First-principles data

According to LAK on r2SCAN geometries, a Ga atom (bonded to 4 O; 3.38 Å from the defect) at an O vacancy (charge +2; the missing O was bonded to 3 Ga; nearest metals Ga at 1.4 Å, Ga at 2.2 Å, Ga at 2.4 Å, Ga at 3.4 Å and Ga at 3.5 Å) in indium gallium oxide (amorphous, 1 In per 5 Ga) (remark: such values missed their lab check; a learned potential made the glass; the structure isn't a minimum in HSE06; includes a lasting rearrangement of the glass) has a C_Q (e²qQ/h) of ⁷¹Ga of 15.2 MHz.
According to r2SCAN on HSE06 geometries, a nearest-neighbor H$_{\mathrm{i}}$–O$_{\mathrm{As}}$ pair in zinc blende GaAs (F$\bar{4}$3m, cubic) (charge +1, spin 1/2, about Cs symmetry, nucleus: Ga with 4 As at 2.45 Å, 3.93 Å from the atom with the most spin, mean of 2 alike) (remark: this charge is never the stable one; the isotropic part lacks core polarization; in a test radical the isotropic part was over 25% off the all-electron value) has a ⁶⁹Ga isotropic hyperfine coupling of 77.4 MHz and a dipolar hyperfine coupling T(⁶⁹Ga) (A∥ = A$_{iso}$ + 2T) of 6.07 MHz.
According to r2SCAN+rVV10//rev-vdW-DF2, the reaction WH2Cp2(g) + 10 O2(g) → W(s) + 10 CO2(g) + 6 H2(g) (remark: this method missed its lab check, putting depositions too far uphill) has a ΔE$_{rxn}$ (electronic) of -40.05 eV, a Gibbs free energy of reaction at 200 °C and 1 bar partial pressure of each gas of -43.30 eV, a Gibbs free energy of reaction at 300 °C and 1 bar partial pressure of each gas of -43.85 eV and a Gibbs free energy of reaction at 400 °C and 1 bar partial pressure of each gas of -44.43 eV.
According to r2SCAN+rVV10, the ligand transfer F* + SiCl4 → Cl* + SiFCl3, which hands Cl to the added Zn atom (originally bonded to 5 F) on ZnF$_{2}$(110) + 1 ZnF$_{2}$ unit (1.65 nm² cell) (remark: not checked against measurements) has an adsorption energy E$_{ads}$ prior to reaction, with negative values for exothermic adsorption of -0.81 eV, a ΔE from separated reactants to adsorbed products, prior to desorption of -1.39 eV and a reaction energy with the surface in its lowest-energy configuration found, separated reactants to separated products of -0.95 eV.
At the r2SCAN meta-GGA level, O-site N near the a-HfO$_{2}$/a-SiO$_{2}$ interface (1.3 Å into the amorphous HfO2 from interface 1, at a site bonded to 3 Hf) (remark: one site in one model; includes a wider rearrangement of the stack; not converged with the cell's size; an unsure charge correction; the same calculation in HSE06 missed its lab check) shows a defect level (+5/+2) above E$_{V}$ of a-HfO$_{2}$ of 0.84 eV.
According to r2SCAN with half a core hole, an O atom (neighbours Ga at 1.83 Å (which has 4 O), Zn at 1.86 Å (4 O), Zn at 1.95 Å (4 O)) in amorphous Ga-Zn oxide (Ga:Zn = 2:1) (defect-free, quenched sample 6, 1 eV broadening, energy scale calibrated to ZnO's measured peak) (remark: not checked against measurements; a learned potential made the glass) has an O K-edge XANES peak height (absolute cross section, peak 1 of 2) of 0.85 Mb and an O K-edge absorption cross section at the 2nd of 2 peaks of 1.33 Mb.
At the r2SCAN meta-GGA level, one O atom captured by the Si monovacancy in niobium silicide (NbSi$_{2}$) (P6$_{2}$22, hexagonal) (O next to 1 Si) shows an energy quantum of the softest of the three localised oxygen vibrations with the host held fixed of 35 meV, a second-lowest of the three local vibrational mode energies of O (host atoms fixed) of 46 meV and an energy of the highest of the three local vibrational modes of O in a frozen host lattice of 69 meV.
According to ωB97M-V//r2SCAN+rVV10, the reaction Mn(OiPr)2* → Mn vacancy + Mn(OiPr)2(g) at a top Mn atom (originally bonded to 5 Cl) on (10$\bar{1}$4) surface of MnCl$_{2}$ (1.58 nm² cell) (remark: not checked against measurements) has an energy change on desorption of the etch product of 4.00 eV.
At the r2SCAN+rVV10 on r2SCAN geometries level, an extra Y atom in amorphous HfO2 (charge +3, mean over cells) (remark: not checked against measurements; a learned potential made the glass; a lower path may be missing; the glass settles at the lowest site, which raises the barrier) shows an E$_{m}$ for migration 10 Å away from the lowest-energy site of 5.15 eV.
According to harmonic transition-state theory on rev-vdW-DF2, the reaction Ir(C2H4)2(Cp)* → Ir(C2H4)2* + (Cp)* on Ir(211) precovered with 7.7 NH per nm² (1.82 nm² cell) (remark: this method missed its lab check on clean surfaces' barriers; an adsorbate's ring lies on the surface, and has nearly left its metal; may be too fast, as any rise to the separated fragments isn't counted) has a decadic logarithm of the forward rate coefficient in s⁻¹ at 200 °C of 11.5, a decadic logarithm of the forward rate coefficient in s⁻¹ at 300 °C of 11.8 and a decadic logarithm of the forward rate coefficient in s⁻¹ at 400 °C of 12.0.
At the transition-state theory on rev-vdW-DF2//r2SCAN+rVV10 level, the reaction Si(SiH3)4(g) → Si(SiH3)3* + SiH3* (dissociative adsorption; Si(SiH3)3 goes to the Ge adatom and SiH3 to the Ge rest atom) at an adatom and the nearest rest atom (bare Ge and bare Ge) on clean Ge(111)-2×2 adatom surface (1.66 nm² cell) (remark: r2SCAN+rVV10 missed its lab check on barriers) shows a log10 of the rate constant in s⁻¹ from the adsorbed state at 300 °C of 5.9, a log10 of the rate constant in s⁻¹ from the adsorbed state at 400 °C of 6.8 and a log10 of the rate constant in s⁻¹ from the adsorbed state at 500 °C of 7.4.
At the HSE06-D3(BJ) level, the band of the Si-N stretch of NH2 bonded to Si (2 modes per cell) at the reacting site before the step N-H* + SiMe3Cl → N-SiMe2Cl* + CH4 on β-Si3N4(0001) with 6.0 NH2 and 6.0 NH per nm² (1.5 nm² cell) (remark: not checked against measurements) shows an IR intensity per cell with the field normal to the surface of 46 km/mol.
According to HSE06 on r2SCAN geometries, an In atom (bonded to 5 O; to 6 O without the defect; 2.50 Å from the defect) at an O vacancy with one H 4.1 Å away (charge +1; as H on metal; the missing O was bonded to 4 In; the metals nearest to the vacant site are In at 2.2 Å, In at 2.3 Å, In at 2.5 Å, In at 2.7 Å and Zn at 2.9 Å) in indium zinc oxide (amorphous, 5 In per 1 Zn) (remark: such values missed their lab check, which had only other elements; a learned potential made the glass; the sign means little, as η is near 1) has an indium-115 quadrupolar coupling C_Q of -249 MHz.
At the HSE06 on r2SCAN geometries level, a Zn atom (bonded to 5 O and 1 H; to 6 O without the defect; 1.87 Å from the defect) at an O vacancy with one H 3.9 Å away (charge -1; as H on metal; the missing O was bonded to 1 Ga and 3 Zn; the metals nearest to the vacant site are Ga at 1.6 Å, Zn at 1.6 Å, Ga at 2.0 Å, Ga at 3.2 Å and Ga at 3.3 Å) in In-Ga-Zn oxide (amorphous, 1:3:2 metal atomic ratio) (remark: such values missed their lab check; a learned potential made the glass; it may ionize in a larger cell; metals trap two of the electrons, and in HSE06 such forms are almost never as stable as charge +1) shows an electric quadrupole interaction constant C_Q(⁶⁷Zn) of 10.4 MHz.
According to HSE06 hybrid DFT, an added O atom (bonded to 1 O at 1.30 Å and 3 Hf at 2.38 to 2.71 Å; 4.2 Å into the amorphous HfO2 from the interface) at interstitial O (charge +1; spin moment 1 μB; 4.2 Å into the amorphous HfO2 from the interface) in a stack of a-HfO$_{2}$/a-InGaZnO$_{4}$ stack (remark: one small model of the interface; includes a wider rearrangement of the stack; atoms move off their sites) has an O IAO charge (ground state) of -0.25 e.
At the rev-vdW-DF2 level, SiH3Cl adsorbed on Ru/Si-terminated CsCl-type RuSi(110) precovered with 12.3 F per nm² (0.97 nm² cell) (remark: the surface itself rearranges; the layer rearranges into a lower form than its reference; an adsorbed state may be short-lived; it may split as it lands; the layer has a lower arrangement that the search missed; may include a further rebuilding of the surface) shows a d$_{min}$(Si–Ru), adsorbate Si to surface Ru of 2.98 angstrom, a d$_{min}$(H–Ru), adsorbate H to surface Ru of 1.79 angstrom, a largest Si-H bond length inside the adsorbate of 1.57 angstrom and a Si-Cl bond length of the adsorbed species of 2.04 angstrom.
According to HSE06 on r2SCAN geometries, an In atom (neighbours O at 2.09, 2.11, 2.20, 2.20 and 2.27 Å; nearest metal Ga at 2.97 Å; 6.0 Å from the defect) at an O vacancy holding one H (charge 0; as H on metal; the missing O was bonded to 2 In, 1 Ga and 1 Zn; nearest metals In at 2.1 Å, Zn at 2.2 Å, In at 2.3 Å, Ga at 3.2 Å and Ga at 3.4 Å) in amorphous InGaZnO4 (cooled at 270 K/ps) (remark: a learned potential made the glass; it may ionize in a larger cell; this form is never the stable one in HSE06) has a local s spin magnetization inside the PAW sphere of 0.005 electrons, a p component of the local spin magnetization in the PAW sphere of 0.001 electrons and a n$_{d}$↑ − n$_{d}$↓ in the atom's PAW sphere of 0.000 electrons.
According to PBEsol at r2SCAN's lattice, a nearest-neighbor P$_{\mathrm{In}}$–Mg$_{\mathrm{In}}$ pair in zinc blende InP (charge -1, C1 symmetry, local vibrational mode: the highest of 14 found about its light atoms) (remark: further local modes may be missing) has an ω$_{harm}$ (64-site cell, 1 k-point) of 406 cm⁻¹.
According to r2SCAN on r2SCAN+rVV10 geometries, an O atom (bonded to C and Si) of intact adsorbed (3-aminopropyl)triethoxysilane on bare Ru(0001) (coverage 0.63 per nm²) has a Q$_{Bader}$ of O (ground state) of -1.40 e.
According to r2SCAN+rVV10, initially bare amorphous Al2O3, after adsorbing 14.4 HCl per nm² (1.11 nm² cell) (remark: a rebuilt layer, which a real surface needn't reach; from a provisional projection; one patch of a glass that a learned potential made) has an average ICOHP of the Cl-Al bonds for added Cl coordinated to 1 Al of -6.70 eV and a mean BO(Cl–Al) by ICOBI, added Cl bonded to 1 Al of 0.78.
According to r2SCAN meta-GGA, vacancy-mediated Fe diffusion in nickel silicide (NiSi$_{2}$) (Fm$\bar{3}$m, cubic) (on Ni's site, paired with a vacancy of Ni, rich limits set by the pure elements or spontaneous vacancies, ignoring other compounds) (remark: this method missed its lab check; diffusion in real samples may be far faster) has an activation energy of diffusion with equilibrium vacancies, Ni-rich of 6.24 eV and an activation energy of diffusion with equilibrium vacancies, Si-rich of 5.90 eV.
At the harmonic transition-state theory on RPBE//rev-vdW-DF2 level, the reaction Al(C2H5)F* → Al(C2H5)* + F* on Al-terminated Ni2Al3(10-11) shows a decadic logarithm of the forward rate coefficient in s⁻¹ at 200 °C of 11.5, a decadic logarithm of the forward rate coefficient in s⁻¹ at 300 °C of 11.7, a decadic logarithm of the forward rate coefficient in s⁻¹ at 400 °C of 11.8 and a log10 k$_{b}$ (s⁻¹ per site, unit coverages) at 300 °C of 8.6.
At the HSE06 hybrid DFT level, Zn_S defect in a free-standing 2H-MoS$_{2}$ monolayer shows a q at E$_{F}$ = E$_{VBM}$ + E$_{g}$/2 of 0.00 e, a most positive stable charge state of 1 e and a q$_{min}$ (stable charge states) of -1 e.
At the ωB97X-D3(BJ) level, the protonolysis reaction Rh(CH$_{3}$O)$_{2}$Cl(g) + CH$_{3}$OH(g) → Rh(CH$_{3}$O)$_{3}$(g) + HCl(g) shows a length of the reacting Rh–Cl bond in the first reactant of 2.22 angstrom, a MBO of the reacting Rh–Cl bond in reactant 1 of 0.95, a first reactant's Hirshfeld charge on rhodium of 0.52 e, a separation between the H and O atoms of the second reactant's reacting bond of 0.96 angstrom and a Mayer bond order of the second reactant's reacting hydrogen–oxygen bond of 0.98.
At the ωB97X-D3(BJ) level, the gas-phase ligand-exchange reaction WH(O)Cl$_{3}$ + SiH$_{4}$ → WH$_{2}$(O)Cl$_{2}$ + SiH$_{3}$Cl shows a W-H bond length in the first product (bond formed by the reaction) of 1.68 angstrom, a Mayer's bond order for the new tungsten-hydrogen bond in the first-listed product of 0.92, a q$_{Hirshfeld}$(W) in product 1 of 0.60 e, a length of the new silicon–chlorine bond in the second reaction product of 2.05 angstrom, a Mayer bond order of the new Si-Cl bond in the second product of 1.13 and a Hirshfeld charge on Si in the second product of 0.34 e.
At the ωB97M-V/SMD//B3LYP-D4 level, the intermediate in the aqueous cleavage of the Si-O bond of Si(CH3)2(OH)-OSiH3 (a cluster model of a low-k organosilicate) by OH⁻ with N(CH3)4⁺ (3 further explicit waters, etchant at 1 mol/L, its parts already together, associative path; at this point: adduct) shows a Si–O(leaving group) Wiberg bond index of 0.41, an IAO-derived charge of the silicon center of 1.65 e and an IAO-derived partial atomic charge on the O being displaced of -1.02 e.
At the HSE06 on r2SCAN geometries level, an O atom (bonded to 1 Ga and 2 Zn; to 1 Ga and 3 Zn without the defect; 3.87 Å from the defect) at interstitial H (charge -1; as a hydroxyl; nearest metals Zn at 2.3 Å, Zn at 2.5 Å, Zn at 2.8 Å, Zn at 3.0 Å and Zn at 3.4 Å) in amorphous Ga-Zn oxide (Ga:Zn = 1:5) (remark: such values missed their lab check; a learned potential made the glass; metals trap two of the electrons, and in HSE06 such forms are almost never as stable as charge +1; includes a lasting rearrangement of the glass) shows a C_Q (e²qQ/h) of ¹⁷O of 5.03 MHz.
At the HISS level, a Si vacancy near the interface of Al2O3 on 4H-SiC(0001) (0.8 Å into the 4H-SiC from interface 1, the Si face, (0001), of 4H-SiC against Al2O3, at a site bonded to 3 C + 1 O) (remark: one site in one model; a metastable level in HSE06; the defect moves or rebonds away from this site; includes a wider rearrangement of the stack; a broken-symmetry spin state; the same calculation in HSE06 missed its lab check) shows a Fermi level above the 4H-SiC VBM at which charge states 0 and -1 have equal formation energy of 1.37 eV.
According to LDA on r2SCAN+rVV10 geometries, a ferroelectric o-phase (Pca21) Hf$_{0.5}$Zr$_{0.5}$O$_{2}$ (001) layer between two grounded Ti-terminated TiN (111) contacts (8 cation planes thick, ordered alloy, rock-salt TiN strained to fit the film, abrupt single-domain model, polarization counted from cubic fluorite, with Ru in place of the metal of the electrode's first plane at its top interface, at the top electrode) (remark: the same calculation in r2SCAN+rVV10 missed its lab check; includes any change in the interface's bonding) has an n-type SBH difference between polarization states (away from minus toward the electrode) of -1.23 eV.
At the r2SCAN on r2SCAN+rVV10 geometries level, a surface Ti atom (bonded to H and 9 Ti; 0.1 Å below the adsorbate-free surface's top heavy atom; one of 2 alike) beside reacted SiMe3Cl (split into C3H7Si (on Ti), 2 × H (on Ti) and Cl (on Ti)) on clean Ti(0001) surface (coverage 0.84 per nm²) (remark: other products may be lower) shows a Q$_{Bader}$ of Ti (ground state) of -0.06 e and a Bader atomic charge q(Ti) in the core-hole final state, hole charge counted of -0.56 e.
At the r2SCAN+rVV10 level, the band of the rock of CH3 bonded to Si (the highest in wavenumber of 3 such; 3 modes per cell) at the reacting site after the step SiMe3(NMe2) → SiMe3* + NMe2* on pristine (010) face of beta-Ga$_{2}$O$_{3}$ (1.4 nm² cell) (remark: such values missed their lab check in r2SCAN+rVV10; the product may have lower forms) shows an ω$_{harm}$ (lowest mode of the band) of 840 cm⁻¹ and a harmonic wave number of the uppermost mode in the band of 858 cm⁻¹.
According to rev-vdW-DF2 on r2SCAN+rVV10 geometries, one Si atom on free-standing monolayer h-BN with a vacancy cluster of one N and its three nearest neighbours (remark: barely checked against measurements) has a BE at the most stable site (vs. gas-phase atom, positive if bound) of 7.83 eV and an energy of the deepest site relative to adsorption on the pristine sheet of -7.06 eV.